Relaxed structures from a DFT study of interstitial O near the interface of amorphous HfO2 on amorphous Al2O3

They can include metastable forms and reference structures, such as a clean host or a free molecule. Learned potentials proposed many of the starting structures, and made any amorphous part.

A periodic cell (Al52Hf40O159, charge +2), relaxed in r2SCAN:
251
Lattice="11 0 0 0 11 0 0 0 23.3476" pbc="T T T"
Al 3.325 7.17 0.019
O 0.768 4.523 0.152
Hf 0.066 6.561 0.246
Hf 1.198 9.503 0.338
Hf 4.695 2.303 0.441
O 2.426 0.169 0.547
O 9.681 3.091 0.512
O 3.777 5.456 0.524
O 7.131 7.259 0.647
Hf 8.175 1.86 0.816
Hf 4.522 10 0.978
Hf 8.079 8.951 1.075
O 1.759 7.611 1.173
O 10.065 8.236 1.15
O 4.433 7.829 1.336
O 8.601 10.994 1.477
O 7.486 4.959 1.575
O 0.991 1.931 1.681
Hf 5.369 5.828 1.845
O 6.326 9.832 1.794
O 4.411 1.157 2.02
O 5.071 3.764 1.966
O 10.197 5.647 2.02
Hf 0.083 3.762 2.138
O 0.891 9.852 2.363
O 7.074 1.774 2.638
O 3.452 9.929 2.671
Hf 2.339 0.704 2.751
O 1.664 4.395 3.028
Hf 2.901 7.988 3.063
Hf 10.669 8.319 3.143
O 8.45 9.027 3.165
Hf 8.447 5.25 3.298
O 3.92 6.271 3.329
Hf 7.388 10.885 3.358
O 9.546 3.466 3.516
O 6.615 6.439 3.504
Hf 5.282 2.618 3.649
O 1.183 7.154 3.689
O 3.467 1.823 4.137
O 9.403 6.944 4.188
O 7.097 3.984 4.362
O 8.959 0.553 4.497
O 1.252 0.835 4.452
O 4.495 4.204 4.611
Hf 2.588 5.153 4.588
Hf 7.454 7.927 4.72
O 6.349 9.733 4.712
Hf 8.389 2.51 5.039
O 3.176 8.481 4.976
O 10.761 9.135 4.978
O 6.442 1.559 5.154
Hf 10.748 0.083 5.477
O 1.885 3.497 5.555
Hf 5.708 5.53 5.628
O 7.728 6.077 5.823
O 5.735 7.559 5.836
O 4.173 0.24 6.006
O 1.276 6.027 6.031
Hf 4.624 9.249 6
Hf 2.611 1.605 6.076
O 10 5.049 6.111
Hf 10.47 7.16 6.085
O 10.284 2.08 6.19
O 8.572 8.589 6.23
O 3.792 5.84 6.45
O 1.405 10.998 6.839
O 8.08 3.14 6.918
O 4.315 2.798 6.979
Hf 0.594 4.094 6.977
Hf 5.646 1.208 7.136
O 0.877 8.185 7.306
O 9.89 10.611 7.418
O 7.705 0.784 7.509
O 6.241 4.979 7.528
Hf 8.388 5.077 7.505
Hf 2.515 6.925 7.603
Hf 7.911 9.798 7.6
O 5.859 10.077 7.648
O 1.586 2.408 7.811
O 3.687 8.652 7.838
O 9.583 6.876 7.879
Hf 9.394 1.775 8.07
Hf 0.638 9.907 8.347
O 10.044 3.781 8.425
O 1.52 5.27 8.368
O 3.827 0.722 8.526
Hf 4.83 4 8.6
O 5.971 2.339 8.883
O 4.072 5.893 9.305
O 0.002 0.805 9.377
O 8.425 9.196 9.382
Hf 4.3 9.893 9.38
Hf 2.211 1.598 9.539
O 8.35 5.447 9.567
O 3.16 3.458 9.718
O 2.123 10.3 9.741
O 2.057 7.275 9.88
Hf 9.427 7.275 9.88
O 10.98 8.65 9.938
O 8.816 2.136 9.996
O 5.835 8.412 10.005
Hf 2.142 5.203 10.27
O 5.952 10.909 10.295
O 0.749 3.754 10.543
Hf 9.547 4.007 10.517
Hf 5.701 1.839 10.825
O 5.608 3.942 10.788
Hf 4.644 7.055 10.865
O 10.538 5.979 11.023
O 3.816 1.262 11.064
O 3.638 8.835 11.147
Hf 7.274 9.565 11.067
Hf 10.182 0.794 11.276
Hf 1.522 8.823 11.338
O 8.399 7.833 11.519
O 1.347 1.41 11.594
O 8.257 0.243 11.786
O 3.204 5.97 11.963
O 6.186 6.423 12.046
O 10.172 2.632 12.116
O 8.248 4.37 12.073
Al 6.515 4.658 12.087
O 0.002 10.1 12.099
Al 0.864 3.111 12.178
Al 2.874 0.942 12.526
O 6.492 2.069 12.692
Al 10.77 6.192 12.778
O 1.122 7.386 12.816
O 2.542 2.817 12.964
Al 7.508 7.291 12.991
O 6.826 9.061 12.994
O 0.716 4.662 13.132
O 2.174 10.362 13.177
Al 8.143 1.309 13.346
O 4.319 0.553 13.558
O 9.102 6.267 13.568
Al 2.78 6.611 13.617
O 9.829 0.699 13.727
O 3.097 3.777 13.79
Al 0.362 10.671 13.845
O 6.562 4.534 13.888
Al 8.361 4.526 14.014
O 3.595 8.187 13.966
Al 5.638 1.518 14.177
O 8.646 2.793 14.313
Al 3.626 9.981 14.274
O 7.029 0.456 14.53
O 4.369 5.869 14.499
O 0.961 1.327 14.713
O 6.771 7.297 14.746
Al 6.847 9.689 14.662
Al 1.466 4.312 14.821
Al 10.245 2.146 14.901
Al 4.913 7.516 15.031
Al 5.317 4.538 15.119
O 1.923 6.008 15.112
O 10.902 9.683 15.233
O 5.192 9.485 15.32
O 5.207 2.712 15.432
O 10.79 3.886 15.37
O 8.259 9.187 15.604
O 3.119 10.871 15.745
O 8.412 5.219 15.823
Al 8.202 7.325 15.914
Al 2.198 1.38 16.004
O 2.312 3.247 16.007
O 9.973 7.109 16.227
O 9.762 1.242 16.348
Al 9.344 10.443 16.349
Al 10.222 5.249 16.479
Al 0.068 8.477 16.523
O 4.255 7.332 16.686
O 5.815 4.87 16.863
Al 2.345 6.349 16.854
Al 4.34 10.323 17.023
Al 5.543 2.366 17.203
O 1.622 7.966 17.199
Al 7.585 4.675 17.317
O 0.753 5.542 17.348
O 7.279 2.86 17.357
O 5.37 0.686 17.462
O 7.324 7.185 17.481
O 8.03 0.027 17.565
Al 8.58 1.692 17.562
O 10.342 9.709 17.641
O 2.518 1.575 17.709
Al 2.55 3.411 17.812
Al 5.578 7.625 17.822
O 3.198 5.179 17.912
O 9.622 4.428 17.98
O 5.49 9.329 18.029
O 2.942 10.112 18.187
O 4.424 3.162 18.418
Al 4.905 4.974 18.463
Al 6.811 10.35 18.632
Al 2.108 8.709 18.724
O 1.167 3.558 18.945
Al 0.184 5.07 19.04
O 9.16 2.088 19.146
O 7.633 5.156 19.05
Al 2.691 0.541 19.249
O 5.305 6.579 19.172
Al 10.687 10.407 19.24
Al 8.008 7.054 19.253
O 0.861 0.669 19.521
O 9.724 6.943 19.506
O 7.631 8.943 19.459
Al 8.838 3.872 19.605
O 0.68 9.035 19.711
O 3.077 7.953 19.946
O 1.127 6.295 19.962
O 6.708 0.478 20.087
Al 0.991 2.326 20.202
O 2.753 2.027 20.269
O 5.381 4.45 20.269
Al 3.993 3.23 20.404
O 9.458 10.819 20.403
Al 8.274 1.308 20.537
Al 0.006 7.59 20.47
O 3.783 10.677 20.532
O 10.29 4.266 20.556
Al 2.704 6.34 20.782
O 7.857 3.077 20.873
Al 5.738 6.123 20.983
O 7.26 7.045 20.964
O 3.001 4.559 21.116
Al 3.992 8.922 21.149
Al 7.258 8.791 21.173
Al 5.293 0.339 21.259
O 5.078 2.269 21.435
O 5.67 9.419 21.543
Al 6.401 3.516 21.659
O 4.337 6.992 21.718
O 0.483 2.426 21.911
Al 9.548 10.661 22.15
O 0.092 8.109 22.183
O 8.473 1.039 22.32
Al 10.387 3.889 22.356
O 6.42 5.137 22.4
O 1.953 6.362 22.429
O 8.399 9.33 22.428
O 9.457 5.563 22.726
O 3.128 8.983 22.785
Al 2.519 4.578 22.897
O 0.091 10.976 22.899
O 5.168 0.417 23.042
O 2.829 2.81 23.225
Al 1.349 1.555 23.284
O 6.625 2.755 23.314
Al 7.795 5.746 23.336

A periodic cell (Al52Hf40O159, charge +2), relaxed in r2SCAN:
251
Lattice="11 0 0 0 11 0 0 0 23.3476" pbc="T T T"
Al 3.325 7.161 0.013
O 0.773 4.518 0.151
Hf 0.068 6.554 0.245
Hf 1.209 9.496 0.332
Hf 4.708 2.312 0.449
O 2.438 0.164 0.541
O 9.686 3.089 0.51
O 3.778 5.454 0.524
O 7.12 7.248 0.645
Hf 8.185 1.855 0.815
Hf 4.52 9.994 0.962
O 10.057 8.231 1.147
Hf 8.068 8.94 1.074
O 1.759 7.601 1.169
O 4.429 7.83 1.328
O 8.595 10.988 1.483
O 7.491 4.961 1.569
O 0.998 1.932 1.672
Hf 5.372 5.838 1.844
O 6.319 9.824 1.794
O 4.411 1.177 2.027
O 5.08 3.776 1.969
O 10.204 5.649 2.016
Hf 0.08 3.758 2.138
O 0.907 9.838 2.359
O 7.072 1.781 2.647
Hf 2.347 0.716 2.748
O 3.464 9.942 2.662
O 1.661 4.4 3.025
Hf 2.9 8.008 3.059
Hf 10.669 8.318 3.135
O 8.441 9.03 3.162
Hf 8.444 5.257 3.289
O 3.918 6.294 3.335
Hf 7.383 10.89 3.343
O 9.537 3.471 3.51
O 6.611 6.457 3.494
Hf 5.269 2.634 3.662
O 1.19 7.156 3.692
O 3.459 1.832 4.143
O 9.394 6.952 4.183
O 1.231 0.872 4.429
O 7.09 4.011 4.359
O 8.931 0.571 4.501
O 4.476 4.224 4.621
Hf 2.565 5.185 4.58
Hf 7.436 7.944 4.715
O 6.348 9.768 4.73
Hf 8.361 2.531 5.044
O 3.17 8.533 4.967
O 10.75 9.163 4.954
O 6.41 1.608 5.191
Hf 10.729 0.115 5.45
O 1.863 3.536 5.561
Hf 5.672 5.559 5.634
O 7.697 6.108 5.83
O 5.712 7.593 5.829
O 1.249 6.056 6.032
Hf 4.608 9.296 6.008
O 4.147 0.281 6.082
Hf 2.591 1.651 6.071
O 9.974 5.071 6.104
Hf 10.441 7.189 6.076
O 10.259 2.106 6.187
O 8.567 8.608 6.214
O 3.761 5.886 6.448
O 1.389 0.048 6.816
O 8.05 3.167 6.922
O 4.288 2.836 7.028
Hf 0.573 4.135 6.987
Hf 5.619 1.261 7.19
O 0.845 8.232 7.285
O 9.866 10.639 7.387
O 6.204 5.019 7.535
Hf 8.36 5.098 7.503
O 7.681 0.821 7.551
Hf 2.477 6.971 7.592
Hf 7.889 9.835 7.57
O 5.84 10.108 7.688
O 1.569 2.441 7.824
O 3.652 8.692 7.828
O 9.554 6.898 7.862
Hf 9.386 1.804 8.073
Hf 0.615 9.967 8.317
O 10.02 3.82 8.42
O 1.465 5.339 8.38
Hf 4.816 4.051 8.649
O 3.846 0.782 8.664
O 5.95 2.388 8.945
O 4.019 5.965 9.346
O 10.968 0.832 9.352
O 8.365 9.228 9.357
Hf 4.274 9.907 9.391
Hf 2.192 1.676 9.601
O 8.312 5.483 9.558
O 3.109 3.561 9.703
O 2.091 10.346 9.736
Hf 9.372 7.317 9.846
O 1.972 7.362 9.867
O 10.927 8.716 9.9
O 8.832 2.179 10.006
O 5.804 8.439 10.034
Hf 2.069 5.28 10.287
O 5.835 10.935 10.43
O 0.723 3.79 10.534
Hf 9.534 4.049 10.516
O 5.56 3.999 10.83
Hf 5.597 1.887 10.888
Hf 4.616 7.095 10.909
O 10.507 6.046 10.978
Hf 7.254 9.618 11.068
O 3.703 1.518 11.22
O 3.595 8.872 11.156
Hf 10.178 0.882 11.281
Hf 1.471 8.961 11.285
O 8.351 7.846 11.494
O 1.267 1.459 11.557
O 8.245 0.276 11.784
O 3.098 6.13 11.996
O 10.151 2.732 12.134
O 8.229 4.421 12.078
Al 6.488 4.665 12.137
O 6.123 6.426 12.115
O 10.961 10.147 12.073
Al 0.855 3.202 12.213
Al 2.726 1.212 12.698
O 6.478 2.084 12.721
Al 10.662 6.285 12.736
O 0.934 7.567 12.825
O 0.732 4.872 13.042
Al 7.477 7.306 12.977
O 6.815 9.063 12.981
O 2.126 10.445 13.193
O 2.197 2.874 13.343
Al 8.152 1.325 13.351
Al 2.411 6.803 13.523
O 4.257 0.623 13.587
O 9.036 6.326 13.576
O 9.857 0.74 13.68
O 6.604 4.514 13.932
Al 0.339 10.66 13.871
Al 8.387 4.511 14.007
O 3.507 8.17 13.98
O 3.955 4.609 14.054
Al 5.652 1.456 14.19
Al 3.583 10.035 14.242
O 8.662 2.785 14.338
O 7.058 0.417 14.513
Al 1.657 4.144 14.627
O 4.511 5.763 14.697
O 6.729 7.304 14.74
Al 6.87 9.66 14.652
O 0.907 1.169 14.893
Al 10.282 2.117 14.921
O 2 5.943 15.048
Al 4.902 7.633 14.996
Al 5.45 4.321 15.221
O 5.183 9.487 15.236
O 10.847 9.613 15.206
O 10.912 3.837 15.275
O 5.321 2.556 15.54
O 8.254 9.137 15.614
O 8.457 5.172 15.804
O 3.158 10.85 15.778
Al 8.235 7.257 15.874
Al 2.226 1.358 16.033
O 2.443 3.209 15.978
O 10.015 7.048 16.189
O 9.721 1.2 16.336
Al 10.303 5.171 16.413
Al 9.34 10.396 16.361
Al 0.076 8.434 16.507
O 4.308 7.27 16.618
Al 2.345 6.279 16.808
O 5.891 4.791 16.915
Al 4.323 10.298 17.064
O 1.654 7.923 17.159
Al 5.601 2.281 17.318
O 0.788 5.492 17.331
Al 7.681 4.647 17.355
O 7.321 2.816 17.456
O 7.377 7.108 17.459
O 5.408 0.601 17.611
Al 8.615 1.64 17.601
O 10.366 9.667 17.635
O 8.043 10.982 17.594
O 2.554 1.548 17.738
Al 2.58 3.386 17.778
Al 5.633 7.547 17.772
O 9.637 4.38 17.938
O 3.245 5.149 17.881
O 5.499 9.248 17.949
O 2.936 10.075 18.207
O 4.442 3.119 18.454
Al 4.94 4.927 18.478
Al 6.758 10.341 18.61
Al 2.114 8.654 18.707
O 1.202 3.53 18.932
Al 0.215 5.038 19.016
O 7.681 5.134 19.089
O 9.229 2.041 19.176
O 5.341 6.549 19.153
Al 10.7 10.368 19.238
Al 2.692 0.513 19.269
Al 8.016 7.025 19.26
O 7.579 8.911 19.439
O 0.862 0.64 19.524
O 9.731 6.95 19.503
Al 8.867 3.833 19.608
O 0.702 9.002 19.704
O 1.139 6.275 19.942
O 3.097 7.921 19.933
O 6.726 0.441 20.11
Al 0.989 2.304 20.196
O 2.747 1.992 20.308
O 5.384 4.433 20.276
Al 3.986 3.203 20.413
O 9.464 10.758 20.406
Al 8.295 1.267 20.545
O 10.318 4.25 20.542
Al 0.018 7.567 20.47
O 3.807 10.654 20.529
Al 2.714 6.319 20.775
O 7.867 3.038 20.86
Al 5.752 6.106 20.981
O 7.272 7.033 20.979
O 3.003 4.542 21.115
Al 4.002 8.898 21.142
Al 7.255 8.783 21.166
Al 5.306 0.325 21.272
O 5.088 2.252 21.434
Al 6.414 3.496 21.645
O 5.671 9.402 21.572
O 4.347 6.975 21.713
O 0.486 2.415 21.91
O 0.093 8.102 22.18
Al 9.562 10.628 22.153
O 8.505 1.021 22.325
Al 10.4 3.879 22.353
O 6.432 5.115 22.392
O 1.956 6.355 22.419
O 8.393 9.316 22.431
O 9.464 5.552 22.716
O 3.126 8.971 22.773
Al 2.523 4.571 22.897
O 0.101 10.963 22.898
O 5.182 0.419 23.053
O 2.841 2.807 23.227
Al 1.364 1.552 23.277
O 6.641 2.745 23.309
Al 7.799 5.741 23.324

A periodic cell (Al52Hf40O159), relaxed in r2SCAN:
251
Lattice="11 0 0 0 11 0 0 0 23.3476" pbc="T T T"
Al 7.785 5.739 0.003
Al 3.316 7.172 0.019
O 0.758 4.527 0.153
Hf 0.053 6.564 0.256
Hf 1.193 9.512 0.335
Hf 4.698 2.302 0.438
O 2.418 0.179 0.53
O 9.671 3.093 0.512
O 3.764 5.461 0.527
O 7.116 7.258 0.646
Hf 8.17 1.855 0.808
Hf 4.513 10.002 0.979
Hf 8.06 8.952 1.077
O 1.746 7.62 1.169
O 10.04 8.23 1.152
O 4.425 7.834 1.332
O 8.596 10.989 1.464
O 7.478 4.965 1.593
O 0.989 1.946 1.681
O 6.314 9.834 1.801
Hf 5.357 5.828 1.853
O 4.405 1.147 2.006
O 5.061 3.761 1.956
O 10.182 5.641 2.018
Hf 0.075 3.777 2.152
O 0.862 9.879 2.342
O 7.055 1.766 2.608
O 3.423 9.933 2.657
Hf 2.345 0.728 2.753
O 1.644 4.42 3.049
Hf 2.881 7.992 3.07
Hf 10.646 8.363 3.146
O 8.438 9.037 3.165
Hf 8.434 5.257 3.332
O 3.895 6.275 3.316
Hf 7.38 10.896 3.372
O 9.546 3.471 3.53
O 6.596 6.45 3.498
Hf 5.287 2.628 3.653
O 1.151 7.199 3.694
O 3.469 1.843 4.122
O 9.408 6.96 4.179
O 7.09 3.959 4.347
O 1.261 0.844 4.447
O 8.969 0.558 4.481
O 4.514 4.224 4.606
Hf 2.611 5.144 4.611
Hf 7.454 7.925 4.729
O 6.347 9.733 4.71
Hf 8.393 2.505 5.05
O 3.188 8.495 4.965
O 10.75 9.159 4.984
O 6.458 1.537 5.128
Hf 10.763 0.102 5.489
O 1.903 3.495 5.562
Hf 5.714 5.54 5.648
O 7.743 6.042 5.767
O 5.748 7.568 5.855
O 4.186 0.24 6.004
O 1.307 6.035 6.034
Hf 4.627 9.259 6.007
Hf 2.635 1.605 6.089
O 10.036 5.056 6.111
Hf 10.509 7.157 6.069
O 10.286 2.081 6.191
O 8.568 8.589 6.23
O 3.805 5.849 6.464
O 1.413 0 6.83
O 8.09 3.155 6.914
O 4.341 2.798 6.97
Hf 0.622 4.101 6.995
Hf 5.646 1.208 7.144
O 0.897 8.195 7.299
O 9.896 10.617 7.417
O 7.719 0.799 7.487
O 6.268 4.988 7.531
Hf 8.414 5.091 7.488
Hf 2.527 6.944 7.642
Hf 7.918 9.812 7.59
O 5.874 10.088 7.647
O 1.6 2.41 7.814
O 3.7 8.674 7.84
O 9.603 6.889 7.859
Hf 9.405 1.782 8.085
O 10.06 3.786 8.423
O 1.537 5.274 8.375
Hf 0.64 9.913 8.356
O 3.833 0.737 8.534
Hf 4.861 3.995 8.605
O 5.991 2.329 8.889
O 4.129 5.866 9.304
O 10.999 0.812 9.374
O 8.418 9.202 9.367
Hf 4.299 9.923 9.395
O 8.371 5.457 9.547
Hf 2.226 1.613 9.552
O 3.188 3.462 9.711
O 2.123 10.317 9.729
O 2.159 7.278 9.853
Hf 9.441 7.294 9.868
O 10.981 8.667 9.921
O 8.827 2.157 9.998
O 5.831 8.442 9.998
Hf 2.194 5.221 10.277
O 5.96 10.928 10.296
O 0.777 3.783 10.539
Hf 9.569 4.025 10.523
Hf 5.693 1.849 10.841
O 5.629 3.935 10.782
Hf 4.604 7.099 10.844
O 10.525 6.002 11.026
O 3.814 1.282 11.091
Hf 7.277 9.576 11.057
O 3.646 8.908 11.171
Hf 10.212 0.804 11.293
Hf 1.533 8.814 11.32
O 8.397 7.841 11.501
O 1.347 1.417 11.584
O 8.277 0.242 11.777
O 3.222 6.025 11.955
O 6.17 6.446 12.025
O 10.199 2.66 12.108
O 8.239 4.385 12.066
Al 6.503 4.689 12.076
O 0.023 10.101 12.1
Al 0.904 3.142 12.181
Al 2.87 1.003 12.57
O 6.508 2.042 12.696
Al 10.773 6.205 12.782
O 1.118 7.405 12.81
Al 7.502 7.298 12.971
O 6.835 9.069 12.984
O 2.482 2.792 13.058
O 0.725 4.699 13.114
O 2.172 10.403 13.213
Al 8.157 1.302 13.344
O 4.344 0.532 13.551
O 9.087 6.28 13.563
Al 2.795 6.589 13.623
O 9.852 0.713 13.7
O 3.155 3.908 13.757
O 6.535 4.516 13.873
Al 0.379 10.669 13.861
Al 8.341 4.518 14.001
O 3.579 8.196 13.985
Al 5.656 1.487 14.177
O 8.655 2.791 14.308
Al 3.624 9.989 14.276
O 7.055 0.435 14.535
O 4.377 5.893 14.489
O 6.77 7.307 14.731
Al 6.854 9.666 14.662
O 0.934 1.267 14.801
Al 1.573 4.261 14.776
Al 10.266 2.144 14.904
Al 4.907 7.522 15.036
Al 5.237 4.485 15.066
O 1.928 5.993 15.121
O 10.879 9.656 15.224
O 10.844 3.866 15.342
O 5.202 9.48 15.328
O 5.211 2.664 15.434
O 8.26 9.168 15.614
O 8.411 5.199 15.807
O 3.147 10.886 15.76
Al 8.207 7.295 15.893
Al 2.201 1.383 16.037
O 2.323 3.222 16.051
O 9.975 7.081 16.22
O 9.729 1.23 16.333
Al 9.341 10.429 16.346
Al 10.248 5.203 16.461
Al 0.059 8.455 16.512
O 4.256 7.325 16.691
O 5.785 4.828 16.837
Al 2.319 6.322 16.859
Al 4.338 10.322 17.036
Al 5.535 2.359 17.209
O 1.615 7.955 17.194
Al 7.568 4.669 17.299
O 7.272 2.848 17.364
O 0.749 5.527 17.364
O 5.384 0.674 17.501
O 7.314 7.164 17.46
O 8.031 0.011 17.576
Al 8.571 1.68 17.558
O 10.346 9.697 17.637
O 2.522 1.552 17.751
Al 2.532 3.395 17.818
Al 5.575 7.615 17.817
O 3.188 5.173 17.938
O 9.623 4.396 17.962
O 5.478 9.316 18.036
O 2.936 10.094 18.197
O 4.418 3.15 18.437
Al 4.903 4.964 18.456
Al 6.792 10.35 18.625
Al 2.097 8.692 18.718
O 1.164 3.541 18.97
Al 0.168 5.045 19.029
O 7.601 5.144 19.033
O 9.159 2.07 19.143
O 5.302 6.573 19.171
Al 7.986 7.021 19.241
Al 10.679 10.389 19.239
Al 2.686 0.524 19.262
O 7.608 8.928 19.446
O 0.852 0.645 19.544
O 9.699 6.942 19.508
Al 8.817 3.869 19.575
O 0.67 9.015 19.71
O 3.058 7.937 19.95
O 1.101 6.273 19.973
O 6.702 0.462 20.095
Al 0.987 2.306 20.213
O 2.744 2.004 20.304
O 5.355 4.448 20.284
Al 3.975 3.222 20.405
O 9.445 10.798 20.399
Al 8.267 1.301 20.528
Al 10.985 7.574 20.469
O 3.782 10.661 20.537
O 10.258 4.259 20.555
O 7.832 3.066 20.846
Al 2.684 6.325 20.779
Al 5.729 6.116 20.98
O 7.251 7.034 20.963
O 2.979 4.548 21.124
Al 3.987 8.905 21.147
Al 7.25 8.779 21.16
Al 5.288 0.328 21.26
O 5.067 2.262 21.436
O 5.664 9.405 21.546
Al 6.388 3.515 21.645
O 4.328 6.987 21.718
O 0.474 2.43 21.919
Al 9.535 10.651 22.146
O 0.071 8.104 22.182
O 8.475 1.04 22.309
Al 10.374 3.893 22.354
O 6.416 5.131 22.402
O 1.944 6.366 22.431
O 8.379 9.327 22.426
O 9.445 5.563 22.73
O 3.122 8.983 22.782
Al 2.509 4.582 22.902
O 0.077 10.972 22.891
O 5.176 0.411 23.041
O 2.828 2.817 23.236
Al 1.348 1.569 23.287
O 6.626 2.754 23.301
